| Compound | Space group | System | Functional | Remark | Result |
|---|---|---|---|---|---|
| Mo(110) with no preadsorbed species | - | band of the rock of CH3 bonded to C (mixed with the twist of CH2 bonded to C and Zn; the 5th highest in wavenumber of 5 such; one mode per cell) at the reacting site after the step ZnEt2 → ZnEt* + Et*, 1.1 nm² cell | r2SCAN+rVV10 | such values missed their lab check in r2SCAN+rVV10; the product may have lower forms | ω_harm 898 cm^-1; ω_harm (D in place of H) 646 cm^-1 |
| A-type lanthana | - | complex of H at an interstitial site and H at an interstitial site, charge 0, C2h symmetry, local vibrational mode: the highest of 4, mainly a stretch of H-H | PBEsol at r2SCAN's lattice | - | harmonic vibrational wavenumber 3906 cm^-1 |
| amorphous InGaZnO4 with 6.9 OH/nm² | - | band of the antisymmetric C-H stretch of CH3 bonded to C (mixed with the antisymmetric C-H stretch of CH2 bonded to C and Zn; 3 modes per cell) at the reacting site after the step O-H* + ZnEt2 → O-ZnEt* + C2H6, 1.2 nm² cell | rev-vdW-DF2 | such values missed their lab check in r2SCAN+rVV10; one small patch, and a learned potential made the glass; the product may have lower forms | harmonic band position averaged over modes with intensities as weights 2984 cm^-1 |
| Q³ α-cristobalite SiO2(101) surface (4.9 SiOH nm⁻²) | - | band of the bend of CH bonded to two C and Hf (mixed with the C-C stretch of CH bonded to two C and Hf; the highest in wavenumber of 5 such; 2 modes per cell) at the reacting site before the step O-Hf(C5H5)(OH)2* + H2O → O-Hf(OH)3* + CpH (earlier: HfCp(NMe2)3 binds at O-H and loses NMe2 as HNMe2, then H2O replaces the grafted group's NMe2 with OH, releasing HNMe2 (twice)), 1.6 nm² cell | rev-vdW-DF2 | such values missed their lab check in r2SCAN+rVV10 | harmonic band position averaged over modes with intensities as weights 1426 cm^-1 |
| hydroxylated alpha-Al2O3 (0001) carrying 15.3 × 10¹⁴ bridging OH/cm² | - | band of the O-H stretch of hydrogen-bonded OH bonded to two Al (the lower in wavenumber of 2 such; one mode per cell) at the reacting site after the step O-SiMe3* + AlMe3 → O-AlMe2* + SiMe4 (earlier: SiMe3(NMe2) binds at O-H and loses NMe2 as HNMe2), 1.4 nm² cell | r2SCAN+rVV10 | such values missed their lab check in r2SCAN+rVV10; the product may have lower forms | ω_harm 3610 cm^-1; ω_harm (D in place of H) 2629 cm^-1 |
| otherwise H-covered Si(001)-2×1 | - | band of the rock of GeH3 bonded to Si (mixed with the motion of the slab's own bonds; 2 modes per cell) at the reacting site after the step Ge2H6(g) → GeH3* + GeH3* (at the two atoms of one dimer (bare Si and bare Sn)), 2.4 nm² cell | r2SCAN+rVV10 | the product may have lower forms | harmonic band position averaged over modes with intensities as weights 469 cm^-1; ω_harm (D in place of H) 373 cm^-1 |
| hydroxylated m-HfO2(001) (7.6 μ-OH per nm²) | - | band of the Hf-O stretch of O bonded to three Hf (mixed with the antisymmetric Hf-O stretch of O bonded to three Hf; the lower in wavenumber of 2 such; one mode per cell) at the reacting site after the step O-H* + O-HfCl3* → (O)2HfCl2* + HCl (earlier: HfCl4 binds at O-H and loses Cl as HCl; one surface proton had also moved), 1.1 nm² cell | GGA-PBEsol | such values missed their lab check in r2SCAN+rVV10; the product may have lower forms; less sure, as it couples to atoms that were held | ω_harm 397 cm^-1 |
| Ru(0001) with no preadsorbed species | - | band of the symmetric C-H stretch of CH3 bonded to C (2 modes per cell) at the reacting site after the step ZnEt2 → ZnEt* + Et*, 1.0 nm² cell | GGA-PBEsol | such values missed their lab check in r2SCAN+rVV10; the product may have lower forms | harmonic band position averaged over modes with intensities as weights 2921 cm^-1 |
| β-Si3N4(0001) with 6.0 NH2 and 6.0 NH per nm² | - | band of the bend of NH bonded to two Si (one mode per cell) at the reacting site after the step N-H* + SiPh(OMe)3 → N-SiPh(OMe)2* + MeOH, 1.5 nm² cell | GGA-PBEsol | such values missed their lab check in r2SCAN+rVV10; the product may have lower forms | ω_harm 1209 cm^-1 |
| zircon-type ZrSiO4 | - | complex of P on the Si site and a missing Zr atom, charge -1, C1 symmetry, local vibrational mode: the 3rd highest of 3 found about its light atoms, in a phonon gap | HSE06 at r2SCAN's lattice | its lab check passed, but had no case like this | harmonic vibrational wavenumber 732 cm^-1 |
| bixbyite yttria | - | complex of Al on the Y site and Hf on the Y site, charge +1, C1 symmetry, further mode above the host's phonon bands: the only one, largest on an O with 1 Hf and 2 Y as neighbours | r²SCAN | the structure may be metastable in r2SCAN | harmonic vibrational wavenumber 699 cm^-1 |
| wurtzite gallium(III) nitride | P63mc, no. 186 | complex of Sc on the Ga site and a N interstitial, charge -1, C1 symmetry, local vibrational mode: the 3rd highest of 5 | PBEsol at r2SCAN's lattice | the structure may be metastable in r2SCAN; may lie within the host's longitudinal optical band | harmonic vibrational wavenumber 749 cm^-1 |
| quartz-type germania | - | complex of P on the Ge site and a missing Ge atom, charge -1, C1 symmetry, local vibrational mode: the 2nd highest of 6 found about its light atoms, mainly a stretch of O-P | HSE06 at r2SCAN's lattice | its lab check passed, but had no case like this; further local modes may be missing; may lie within the host's longitudinal optical band | harmonic vibrational wavenumber 1034 cm^-1 |
| Ir(111) with no preadsorbed species | - | band of the antisymmetric C-H stretch of CH3 bonded to Ir (2 modes per cell) at the reacting site after the step SiMe3* → SiMe2* + Me* (earlier: SiMe3(NMe2) dissociates at its bond to NMe2), 1.0 nm² cell | r2SCAN+rVV10 | such values missed their lab check in r2SCAN+rVV10; the product may have lower forms | harmonic band position averaged over modes with intensities as weights 3092 cm^-1; Morse-corrected vibrational frequency 2958 cm^-1; ω_harm (D in place of H) 2290 cm^-1 |